Simulation summary

We ran r2SCAN+rVV10 on Tl3AsSeS2 (Cm) and found that its formation energy is -0.4 eV/atom.
When VW$_{3}$Se$_{8}$ (No. 187) is calculated with MS0, the magnetic moment is 0.1 μB/atom.
When CdPt$_{2}$Sc (No. 123) is calculated with r²SCAN (remark: doubtful: differences from other cells or methods may come from unequal k-meshes, smearings or other settings), the elastic constant C44 is 62.75 GPa.
We ran r²SCAN on BiInRbH (No. 156) (remark: doubtful: the gap is so narrow that the bands may be inverted) and found that its electron effective mass is 0.03 m_e.
When Hf$_{4}$TeSe$_{3}$ (No. 9) (Cc site ordering, fraction of unlike pairs = 50%) is calculated with HSE06 (remark: doubtful: it includes the strain energy of another functional's geometry), the energy relative to the C2 order is -4.042 meV/atom.
When SnFe (No. 191) is calculated with MACE-MPA-0 (machine-learned potential), the formation energy is 0.0 eV/atom.
We ran LAK on VTaSi$_{6}$C$_{8}$ (No. 6) (uniaxial strain ∥ [100]: -1.5%) and found that its density of states within about 0.4 eV of the Fermi level is 0.171 states/eV per atom, its spin polarisation near the Fermi level is 10.14 % and its largest spin moment on one atom is 0.878 μB.
We ran CAM-B3LYP on TiBr2I2 (Cmmm) (+5.4% shear strain between [001] and [100]) and found that its calculated smallest direct gap is 4.015 eV.
When PbGe$_{2}$F$_{6}$ (No. 12) is calculated with PBEsol, the formation energy is -2.1 eV/atom.
When Ni$_{2}$PtGe$_{4}$ (No. 166) is calculated with HSE06, the formation energy is -0.3 eV/atom.
We ran rSCAN on VRb$_{2}$Br$_{5}$ (No. 107) (uniaxial strain ∥ [001]: -2.4%) and found that its magnetic moment is 0.2 μB/atom.
We ran EAM (force field) on PdFe$_{2}$Ti$_{3}$ (No. 123) (+1% biaxial strain parallel to (001)) and found that its energy relative to the unstrained cell is 0.348 meV/atom and its mean in-plane stress, positive in tension is 0.412 GPa.